DFT results

| formula | symmetry | system | method | remark | result |
|---|---|---|---|---|---|
| C₂H₆N₄Se₂ | P2₁/c | (001) in-plane biaxial strain of +1% | r²SCAN+D3(BJ) | - | mean atomic volume 11.4 Å^3/atom |
| TiMoS2Te2 | P-6m2 | on the lattice of HfMoS2Te2 | rev-vdW-DF2 | doubtful: a control may not isolate what it is meant to, or may not be quite as described | VRH shear modulus G 17.88 GPa; Young's modulus (Voigt–Reuss–Hill average) 44.15 GPa; single-crystal elastic constant C11 108.0 GPa; single-crystal elastic constant C12 27.11 GPa; single-crystal elastic constant C13 8.30 GPa; single-crystal elastic constant C33 21.87 GPa |
| AlIr₃ | I4/mcm | (001) plane strained biaxially by +2%, remaining dimensions unchanged | DFT (r2SCAN) | - | mean distance to the closest neighbouring atom 2.563 Å; shortest center-to-vertex distance in the Ir coordination polyhedron 2.526 Å; maximum distance from Ir to its first-shell neighbors 3.083 Å |
| VAg₃Sc₃Te₈ | R3̄m | at 1.5 GPa | DFT (PBEsol) | - | near-Fermi-level density of states (DOS, window half-width ≈ 0.4 eV) 0.408 states/eV per atom; spin polarization P close to the Fermi level 48.55 %; maximum spin magnetic moment on a single atom 1.787 μ_B |
| La₂Ru₂CPb₂ | C2/m | at 1 GPa | DFT (PBEsol) | - | computed band gap Eg 0.00 eV |
| LiNaRb₄B₂P₄ | Cm | at the lattice parameters of K₄NaLiB₂P₄ | hybrid DFT (HSE06) | - | strong-absorption onset (α = 10 μm⁻¹) 2.939 eV; spectral reflectance at 589 nm 18.11 %; real part of the complex refractive index at 589 nm 2.482; absorption index k at 589 nm 0.000; real part of the complex refractive index at 193 nm 1.687; absorption index k at 193 nm 1.116 |
| HgZnSeTe | Pmm2 | - | HSEsol | - | computed direct gap Eg,dir 0.567 eV |
| Gd2PtAl4Si2 | I4/mmm | - | DFT (r2SCAN) | - | near-Fermi-level density of states (DOS, window half-width ≈ 0.2 eV) 0.350 states/eV per atom; spin polarization P close to the Fermi level -7.11 %; maximum spin magnetic moment on a single atom 6.846 μ_B |